Formula & Symmetry & Case & experimental value & Functional & Remark & Result \\
\hline
monoclinic gallium aluminum nitride GaAl$_3$N$_4$ & Cm & (0 1 0) surface, 7.8 Å thick & - & DFT-PBE & - & CBM depth below vacuum 3.22 eV \\
Sc4InN5 & C2/m & (100) surface, 18.4 Å film & - & DFT (LDA) & doubtful: it includes the strain energy of another functional's geometry & specific surface energy 3.60 J/m2 \\
KLiAu2S2 & Amm2 & (010) surface, 5.9 Å film & - & DFT-PBE & doubtful: the cells may differ in a second way, such as a distortion that only some of them made, so their differences needn't come from the stated change & average nearest-neighbor distance 2.469 Å; height difference between the highest and lowest nuclei in the film 3.594 Å; shortest interatomic distance 2.328 Å \\
hexagonal lanthanum thorium ruthenium boride LaThRu$_6$B$_4$ & P6/mmm & - & - & DFT (r2SCAN) & - & E$_f$ -0.50 eV/atom \\
tetragonal aluminum indium gallium antimonide Al$_2$InGaSb$_4$ & P$\bar{4}$2m & - & - & revPBE+D3(BJ) & doubtful: it includes the strain energy of another functional's geometry & ΔH$_{mix}$ relative to Al$_3$InSb$_4$ (P$\bar{4}$3m) and InGa$_3$Sb$_4$ (P$\bar{4}$3m) 1.872 meV/atom \\
orthorhombic titanium niobium germanide TiNbGe$_4$ & F222 & - & - & DFT-PBE & - & cell parameter a 5.053 Å; b-axis length 8.700 Å; c-axis length 8.886 Å; density 7.333 g/cm3; average nearest-neighbor distance 2.650 Å; shortest interatomic distance 2.643 Å \\
fluorite-type NiSi$_2$ & - & (1 1 1) surface, 9.3 Å thick & - & DFT-PBE & doubtful: it includes the strain energy of another functional's geometry & specific surface energy 0.99 J/m2 \\
rhombohedral Ca$_2$NF & R$\bar{3}$m & (11$\bar{2}$0) surface, 7.1 Å thick & - & PBE+D3 & doubtful: it includes the strain energy of another functional's geometry & specific surface energy 1.36 J/m2 \\
hexagonal niobium phosphide NbP & P$\bar{6}$m2 & (11$\bar{2}$0) surface, 9.9 Å thick & - & MS2 & - & work function φ 4.06 eV \\
IrCuAl2 & Cmme & In substituting for Al (12-fold site), under +1.2% of biaxial strain in the (010) plane (on the ordered crystal's own axes), 1 in 16 & - & DFT-PBEsol & - & cell parameter a 5.127 Å; b-axis length 8.076 Å; c-axis length 5.263 Å; ⟨d$_{NN}$⟩ (dopant site, 12-fold coordination) 2.765 Å; volume change per atom 1.078 % \\
SnSi3O8 & Immm & Al substituting for Si (6-fold site), 1 in 12 & - & DFT (r2SCAN) & - & substitution energy E$_{sub}$ 0.68 eV \\
monoclinic gallium hafnium molybdenum oxide Ga$_2$HfMoO$_8$ & Cm & - & - & SCAN & - & conduction-band effective mass 2.16 m_e \\
orthorhombic cobalt nickel silicide CoNiSi$_2$ & Pmn2$_1$ & (1 0 0) surface, 6.3 Å thick & - & DFT (LDA) & doubtful: it includes the strain energy of another functional's geometry & specific surface energy 2.56 J/m2 \\
Ta & Im-3m & neutral H interstitial, 32-atom cell & - & DFT-PBE & - & D(E) averaged from about 0.4 eV below to about 0.4 eV above E$_F$ 1.243 states/eV per atom \\
orthorhombic niobium tungsten vanadium oxide Nb$_2$WVO$_8$ & Cmm2 & (0 1 0) surface, 10.2 Å thick & - & hybrid DFT (HSE06) & not the ground state & maximum site-projected spin moment 1.854 μ_B \\
BaTeS2 & P-421m & (100) surface, 7.2 Å film & - & DFT-PBEsol & - & calculated E$_g$ 1.26 eV \\
orthorhombic vanadium tungsten molybdenum silicide VWMoSi$_6$ & Fmm2 & - & - & DFT-PBEsol & - & D(E) averaged from about 0.2 eV below to about 0.2 eV above E$_F$ 0.330 states/eV per atom \\
baddeleyite-type TiO$_2$ & P2$_1$/c & (1 0 0) surface, 4.7 Å thick & TiO2 (rutile, P42/mnm): mean surface energy = 2.2 J/m² (calorimetry) & rev-vdW-DF2 & doubtful: it includes the strain energy of another functional's geometry & specific surface energy 1.25 J/m2 \\
orthorhombic intermetallic Ta$_3$Nb & Cmmm & - & - & DFT-PBE & - & V/N 18.3 Å³/atom \\
trigonal B$_2$NP & P3m1 & (11$\bar{2}$0) surface, 8.6 Å thick & - & DFT-PBEsol & - & average nearest-neighbor distance 1.627 Å; height difference between the highest and lowest nuclei in the film 8.037 Å; shortest interatomic distance 1.448 Å \\
ZnSnBr6 & R3 & sheet, 1 layer & - & PBE+D3 & - & cleavage energy 0.21 J/m2 \\
Hf$_4$S$_3$Se$_5$ & - & 2D slab & - & DFT-PBEsol & - & VBM depth below vacuum 5.74 eV \\
ZnO & F-43m & (110) surface, 9.7 Å film & ZnO (P63mc): electron affinity = 4.3 eV (quoted as conduction band energy) & DFT-PBEsol & - & CBM depth below vacuum 4.91 eV \\
monoclinic GeSi$_3$O$_8$ & P2/m & - & - & TPSS & - & calculated max. energy gap near E$_F$ 4.096 eV; calculated E$_{LUMO}$ − E$_{HOMO}$ 4.096 eV \\